DFT results

Within ωB97M-V without VV10//ωB97X-D3(BJ), gaseous ScF (name: scandium monofluoride) (remark: spin-contaminated) is found to have a dipole moment of 2.47 D.

Within ωB97M-V without VV10//ωB97X-D3(BJ), gaseous SiH3(vinyl) (name: vinylsilane) is found to have a dipole moment of 0.74 D.

Within PBE0-D3(BJ), gaseous Pt(CO)3(PF3) is found to have a dipole moment of 0.34 D, a HOMO energy of -7.65 eV, a calculated HOMO-LUMO gap of 6.59 eV, a zero-point energy of 89.4 kJ/mol, a standard entropy at 298 K of 476 J/(mol K) and a harmonic wavenumber of the strongest infrared band of 2144 cm-1.

gaseous Zn(SiMe3) (name: (trimethylsilyl)zinc) was studied in ωB97M-V without VV10//ωB97X-D3(BJ), where its dipole moment equals 1.02 D.

Within scalar-relativistic r²SCAN, a pair of neutral Rh and Xe atoms in vacuum (lowest electronic state found, positive if the Xe end is positive) is found to have a dipole moment (0.35 Å apart) of -3.52 D, a dipole moment (0.4 Å apart) of -4.02 D, a dipole moment (0.45 Å apart) of -4.32 D, a dipole moment (0.5 Å apart) of -3.94 D, a dipole moment (0.6 Å apart) of 2.63 D and a dipole moment (0.7 Å apart) of 1.09 D.

Within scalar-relativistic r²SCAN, a pair of neutral Cu and Pt atoms in vacuum (lowest electronic state found, positive if the Pt end is positive) is found to have a dipole moment (1.4 Å apart) of 0.23 D, a dipole moment (1.5 Å apart) of -0.20 D, a dipole moment (1.6 Å apart) of -0.53 D, a dipole moment (1.8 Å apart) of -1.02 D, a dipole moment (2 Å apart) of -1.34 D and a dipole moment (2.2 Å apart) of -1.56 D.

gaseous GeH2Ph (name: dihydrido(phenyl)germanium) was studied in ωB97M-V without VV10//ωB97X-D3(BJ), where its dipole moment equals 0.92 D.

Within PBE0-D3(BJ), gaseous Li(thd) (thd: 2,2,6,6-tetramethyl-3,5-heptanedionato) is found to have a dipole moment of 1.67 D, a HOMO energy of -6.14 eV, a calculated HOMO-LUMO gap of 5.48 eV, a zero-point energy of 744.4 kJ/mol, a standard entropy at 298 K of 506 J/(mol K) and a harmonic wavenumber of the strongest infrared band of 1499 cm-1.

a pair of neutral Cr and Ru atoms in vacuum (lowest electronic state found, positive if the Ru end is positive) was studied in scalar-relativistic r²SCAN, where its dipole moment (0.25 Å apart) equals -0.44 D, its dipole moment (0.3 Å apart) equals 2.19 D, its dipole moment (0.35 Å apart) equals 0.75 D, its dipole moment (0.4 Å apart) equals -0.73 D, its dipole moment (0.45 Å apart) equals -2.19 D and its dipole moment (0.5 Å apart) equals 0.94 D.

Within PBE0-D3(BJ), gaseous BH3(thf) (thf: tetrahydrofuran) is found to have a dipole moment of 5.47 D, a HOMO energy of -7.67 eV, a calculated HOMO-LUMO gap of 7.25 eV, a zero-point energy of 394.3 kJ/mol, a standard entropy at 298 K of 337 J/(mol K) and a harmonic wavenumber of the strongest infrared band of 2502 cm-1.

Within PBE0-D3(BJ), gaseous MoCpEt(CO)3 is found to have a dipole moment of 3.92 D, a HOMO energy of -6.39 eV, a calculated HOMO-LUMO gap of 5.13 eV, a zero-point energy of 462.6 kJ/mol, a standard entropy at 298 K of 500 J/(mol K) and a harmonic wavenumber of the strongest infrared band of 2040 cm-1.

Within scalar-relativistic r²SCAN, a pair of neutral Al and Sb atoms in vacuum (lowest electronic state found, positive if the Sb end is positive) is found to have a dipole moment (0.2 Å apart) of -1.57 D, a dipole moment (0.25 Å apart) of -2.51 D, a dipole moment (0.3 Å apart) of 0.07 D, a dipole moment (0.35 Å apart) of -0.80 D, a dipole moment (0.45 Å apart) of -1.90 D and a dipole moment (0.5 Å apart) of -0.88 D.

gaseous [Pb(NEtMe)2]2 was studied in PBE0-D3(BJ), where its dipole moment equals 0.59 D, its HOMO energy equals -5.31 eV, its calculated HOMO-LUMO gap equals 4.60 eV, its zero-point energy equals 1154.6 kJ/mol, its standard entropy at 298 K equals 761 J/(mol K) and its harmonic wavenumber of the strongest infrared band equals 2933 cm-1.

gaseous Zn(OSiH3) (name: (siloxo)zinc) was studied in ωB97M-V without VV10//ωB97X-D3(BJ), where its dipole moment equals 2.66 D.

Within PBE0-D3(BJ), gaseous ZrCl4(NCMe) (NCMe: acetonitrile) is found to have a dipole moment of 8.89 D, a HOMO energy of -8.61 eV, a calculated HOMO-LUMO gap of 6.38 eV, a zero-point energy of 136.1 kJ/mol, a standard entropy at 298 K of 473 J/(mol K) and a harmonic wavenumber of the strongest infrared band of 403 cm-1.

a pair of neutral Ne and K atoms in vacuum (lowest electronic state found, positive if the K end is positive) was studied in scalar-relativistic r²SCAN, where its dipole moment (0.125 Å apart) equals 4.99 D, its dipole moment (0.15 Å apart) equals 4.80 D, its dipole moment (0.2 Å apart) equals 4.65 D, its dipole moment (0.25 Å apart) equals 4.38 D, its dipole moment (0.3 Å apart) equals 2.46 D and its dipole moment (0.35 Å apart) equals -0.11 D.